First-principles data

- Sb2OSe2 (space group C2/m): r2SCAN+D3(BJ) electron effective mass m* 0.35 m_0
- magnesium telluride (MgTe) (space group F-43m, No. 216), -1% uniaxial strain parallel to [001]: DFT-r2SCAN strain energy 0.237 meV atom⁻¹, longitudinal stress in uniaxial tension (+) or compression (−) -0.220 GPa
- In2TlSc3Te6 (space group C2/m, No. 12): DFT (LDA) formation enthalpy -0.91 eV atom⁻¹
- HfSc2MgO6 (space group R-3, No. 148): HSEsol lowest optical phonon frequency at Γ (imaginary shown as negative) 138.2 1/cm